vdW-DF-cx gives HfTiSi4 [Amm2] (-1.5% uniaxial strain along [001]) (remark: doubtful: the average over energy may be far from the value at the Fermi level itself, and can even change the other way) a N(E) within ~0.2 eV of EF of 0.241 states/eV per atom.
PBE+D3(BJ) gives AgSbOSe [P3m1] a calculated band gap of 0.0 eV.